monoclinic HfO2 (P2_1/c), point defect Au_Hf, net spin moment: 1 μB for charge +2, 0 μB for charge +1; hybrid DFT (HSE06) (remark: the host also self-traps holes; such energies were too low in their lab check); vertical photoionization energy (hole release from charge +2): 1.44 eV